compound	symmetry	case	functional	remark	magnetization M [μB/atom]	expt.
FePt2Rh	I-4m2	-	HISS	-	1.4	-
Ru₃Cu₂Co₂	#12	-	PBEsol+SOC	-	0.4	-
MnB₂	#191	fixed NbB₂ cell	WC	-	1.0	unstrained MnB2 (AlB2 type, P6/mmm): saturation moment per atom 0.0833 μB (bulk magnetic measurements)
Y5CoHg4	P4/mmm	at 1 GPa	PBEsol	-	0.1	-
Cu₃SeF₈	#21	fixed Cu₃TeF₈ cell	r2SCAN	-	0.1	-
NpTe	#225	-	LDA	-	2.1	-
Pb₄MnSe₂Te₃	#107	+1.2% (001) biaxial strain	WC	not the ground state	0.5	-
Cr2NiAg	P4/mmm	on the lattice of Cr2NiCu	PBEsol	-	0.0	-
SrBiFeNbO₆	#146	-	r2SCAN	-	0.4	-
CsOsF₆	#166	-	PBEsol	-	0.4	-
Pb₂Cr₃As₂O₂	#119	-2% (001) biaxial strain	TM	-	0.4	-
NiTa₂Cl₁₂	#2	-2.4% strain applied along the [100] axis	r2SCAN+rVV10	-	0.1	-
Nb2MnTe4	C2/m	spins parallel	PBEsol	-	0.6	-
NiZrGeAs	P4/nmm	+2.25% shear strain between [110] and [001]	TM	-	0.1	-
WV₂S₂Se₄	#156	shear strain of +4.5% between the [112̄0] and [11̄00] directions	HSE06+D3(BJ)	-	0.2	-
MnNi₆Cu	#123	-	PBEsol+SOC	-	0.8	-